DFT results

- tetragonal La4SbTe2 [No. 122]: r²SCAN+rVV10 elastic shear modulus 33 GPa, E-modulus 84 GPa
- triclinic Li7W5O16 [No. 1]: r²SCAN+U+rVV10 elastic shear modulus 57 GPa, E-modulus 143 GPa
- CdSiP2 [I-42d]: r2SCAN meta-GGA elastic shear modulus 43 GPa, E-modulus 109 GPa
- Ta5Rh [C2/m]: r²SCAN+rVV10 elastic shear modulus 90 GPa, E-modulus 238 GPa
- orthorhombic cesium strontium bromide [No. 62]: r2SCAN meta-GGA elastic shear modulus 7 GPa, E-modulus 19 GPa
- Tl2SiSe3 [P-1]: r2SCAN meta-GGA elastic shear modulus 7 GPa, E-modulus 18 GPa
- Ba5SrO6 [C2/m]: r2SCAN meta-GGA elastic shear modulus 39 GPa, E-modulus 101 GPa
- pilsenite (Bi4Te3) [R-3m]: DFT-LDA elastic shear modulus 26 GPa, E-modulus 64 GPa
- rhombohedral cadmium hafnate [No. 148]: r2SCAN meta-GGA elastic shear modulus 51 GPa, E-modulus 138 GPa
- monoclinic sodium orthothioborate [No. 15]: r2SCAN meta-GGA elastic shear modulus 16 GPa, E-modulus 38 GPa
- half-Heusler MnPtSn: r2SCAN meta-GGA elastic shear modulus 31 GPa, E-modulus 84 GPa
- trigonal HfTeSe [No. 156]: r²SCAN+rVV10 elastic shear modulus 22 GPa, E-modulus 53 GPa
- tetragonal LiTi4N5 [No. 87]: r2SCAN meta-GGA elastic shear modulus 201 GPa, E-modulus 481 GPa
- orthorhombic La3HgO [No. 74]: r²SCAN+rVV10 elastic shear modulus 29 GPa, E-modulus 76 GPa
- orthorhombic bismuth selenide [No. 62]: r²SCAN+rVV10 elastic shear modulus 14 GPa, E-modulus 36 GPa [measured: Bi2Se3 (rhombohedral, R-3m): Young's modulus = 58.6 GPa (298 K, 360 nm polycrystalline (001)-oriented film on sapphire, nanoindentation)]
- cubic rubidium nickel fluoride [No. 221]: r²SCAN+U elastic shear modulus 47 GPa, E-modulus 120 GPa